## clean monoclinic HfO2(001) surface, surface Hf atom (bonded to 4 O, and to 3 F of the adsorbate; 0.8 Å below the adsorbate-free surface's top heavy atom) beside reacted MoF6 (split into F4Mo (on Hf and O) and 2 × F (on Hf)), θ = 0.95 nm⁻²
PBEsol ΔSCF on r²SCAN+rVV10 geometries results
remark: its lab check passed, but had no case like this; the surface is metastable, as it has a lower form; other products may be lower; less sure for a transition metal in a compound
hafnium 4f7/2 core-electron binding energy shift (ΔCEBE) from the same level in the substrate: 0.30 eV